Simulation summary

## GaAs (space group F-43m) doped with Zr to 1.4×10²¹ cm⁻³ (6.25% substitution of Ga), periodic array of neutral dopants, at the undoped r2SCAN lattice, no spin-orbit coupling
LAK on r2SCAN geometries results
remark: not checked against measurements
calculated average majority-spin Zr d-level energy in the gap above the valence-band edge: 1.41 eV
calculated majority-spin in-gap Zr d level, bottom relative to E<sub>VBM</sub>: 1.21 eV
calculated majority-spin Zr d gap-level top, E − E<sub>VBM</sub>: 1.54 eV
occupation of the in-gap Zr d level in the majority-spin channel: 49 %
Zr weight of the majority-spin Zr d level in the band gap: 70 %